Cl solute at a Σ7 (111) twist boundary in fcc Cu, one solute atom per 1.16 nm² / r²SCAN (remark: not checked against measurements) / free-surface segregation energy from a substitutional site in bulk Cu (negative if bound) (solute at its most stable site on either fracture surface) -3.82 eV